DFT results

Task: estimate the r²SCAN ΔSCF on r²SCAN+rVV10 geometries result for a surface O atom (bonded to Ga, Zn and In, and to Zr of the adsorbate; 1.7 Å below the adsorbate-free surface's top heavy atom) beside intact adsorbed ZrCl4 on pristine am-InGaZnO<sub>4</sub> surface (coverage 0.86 per nm²) (remark: its lab check passed, but had no case like this; one small patch, and a learned potential made the glass).
Answer: oxygen 1s ionisation energy referred to the adsorbate-free surface's vacuum level after calibration against a single measured line 536.42 eV, O 1s chemical shift referenced to the substrate's own O 1s line 0.38 eV, initial-state component of the O 1s binding energy shift with respect to the substrate line 0.50 eV and final-state contribution to the O 1s core-level shift relative to the substrate peak -0.12 eV

Q: What does HISS + transition-state theory with r²SCAN prefactors give for a-In-Ga-Zn-O (In:Ga:Zn = 3:1:1) containing an H_i defect (168-atom sample no. 2) (remark: a learned potential made the glass; the activation energy is too high, to judge by measurements; the highest saddle's energy is only estimated)?
A: The diffusion activation energy of the defect (charge state +1, 100–400 °C) is 1.41 eV and the log10 of the diffusion pre-exponential factor D<sub>0</sub> in cm²/s, charge state +1, 100 to 400 °C is -0.8.

Task: estimate the r²SCAN+rVV10 result for a 4-layer MoS<sub>2</sub> slab with the stacking sequence AbA BcB CbC BaB (sites lettered from the bottom, anions in capitals) (remark: not checked against measurements).
Answer: V_2 − V_1 (mean electrostatic potential at each layer's atoms, layers numbered from the bottom) -47.2 mV, electron transfer into layer 2 from the underlying layer 1 1.69 ×10¹² cm⁻², V_3 − V_2 (mean electrostatic potential at each layer's atoms, layers numbered from the bottom) -0.9 mV, electron transfer into layer 3 from the underlying layer 2 -0.05 ×10¹² cm⁻², V_4 − V_3 (mean electrostatic potential at each layer's atoms, layers numbered from the bottom) -61.7 mV and electron transfer into layer 4 from the underlying layer 3 1.79 ×10¹² cm⁻²

Q: What does optB88-vdW//r²SCAN+rVV10 give for the reaction SiH2I2 → SiH2I* + I* at a full inhibitor layer of butanethiol (bound by BuSH → C4H9S* + ½ H2; 5.6 per nm²), less one molecule per cell, on TiN (100), bare (1.78 nm² cell) (remark: not checked against measurements; the reference layer relaxed to a lower form)?
A: The reaction energy with the products still adsorbed, referenced to the separated reactants is -0.58 eV.

Q: What does transition-state theory on r²SCAN+rVV10 give for the reaction [CHO2]* + HfCp(NMe2)3 → NMe2* + [CHO2]Hf(C5H5)(NMe2)2 (HfCp(NMe2)3 = (cyclopentadienyl)tris(dimethylamido)hafnium) at a full inhibitor layer of HCOOH (bound by HCOOH + OH* → CHO2* + H2O; 4.1 per nm²) on amorphous SiO2 with 4.1 OH per nm² (1.45 nm² cell, gas at 10 Pa) (remark: not checked against measurements; one patch of a glass that a learned potential made; the slab has a lower form; with estimated vibrations)?
A: The activation energy of the reaction from the adsorbed state, from the local Arrhenius slope at 250 °C is 1.40 eV, the log10 of the prefactor of the reaction from the adsorbed state in s⁻¹ at 250 °C is 9.4, the log10 of the first-order rate constant for reaction of the adsorbed species, in s⁻¹, at 250 °C is -4.2, the log10 of the reverse rate constant in s⁻¹ at 250 °C is 3.1 and the log10 of the reaction probability at 250 °C is -18.0.

Q: What does r²SCAN give for Ag on the Ge site in tetragonal GeO<sub>2</sub> (in its lowest form at each charge) (remark: not checked against measurements)?
A: The lowest eigenvalue of the elastic dipole tensor in charge state +1, with the Fermi level at the VBM (positive for lattice expansion) is 6.9 eV, the elastic dipole P<sub>mid</sub> (intermediate eigenvalue, positive for outward expansion of the crystal), charge +1, E<sub>F</sub> = VBM is 8.3 eV and the most positive principal value of the elastic dipole tensor for charge state +1, Fermi level pinned at the VBM (positive for an expansive defect) is 13.6 eV.

Task: estimate the DD-PBE0 on HSE06 geometries result for Sb on N's site in beta-Si3N4 (space group P63/m) (charge -3, spin 1/2, on the N site with 3 Si at a mean 1.74 Å, about C1 symmetry, nucleus: Si with 4 N at 1.71 to 1.82 Å, 2.69 Å from the atom with the most spin) (remark: this charge is never the stable one; the isotropic part lacks core polarization).
Answer: A<sub>iso</sub>(²⁹Si) -7.48 MHz and axial component b of the ²⁹Si hyperfine tensor (A∥ = a + 2b) -4.44 MHz

Q: What does vdW-DF2 give for acetone adsorbed on bare Ru(0001) (coverage 0.99 per nm², intact)?
A: The closest bonding distance of adsorbate C to surface Ru is 2.23 Å.